When the (110) facet of Rh₄IrNb₅ (#123) (film thickness 4.0 Å) is calculated with GAM, the work function φ is 4.0 eV.
We ran DFT-r2SCAN on the (100) facet of Pt₅Rh₅Nb₂ (#12) (film thickness 5.2 Å) and found that its work function φ is 4.7 eV.
When the (010) facet of GaNiY (#62) (film thickness 4.2 Å) is calculated with DFT-HSE06, the work function φ is 2.9 eV.
When a (001) thin film of NbTi₂Ge₆ (approximately 14 Å in thickness, {0001}-oriented in the parent hexagonal frame, hafnium in place of the outermost titanium) is calculated with optB88-vdW, the work function φ is 3.8 eV.
When the (001) surface of Ag2CuIn4 (C2/m) (16.2 Å film) is calculated with DFT-PBEsol, the work function φ is 4.1 eV.
When the (100) facet of IrRuLaB₂ (#119) (film thickness 7.8 Å) is calculated with DFT-HSE06, the work function φ is 4.1 eV.
We ran AM05 on the (10-10) surface of In2GaP2As (P-3m1) (9.9 Å film) and found that its work function φ is 3.9 eV.
We ran AM05 on a (100) thin film of FeRuTi₆ (approximately 11 Å in thickness, {110}-oriented in the parent tetragonal frame, nickel in place of the outermost iron) and found that its work function φ is 3.5 eV.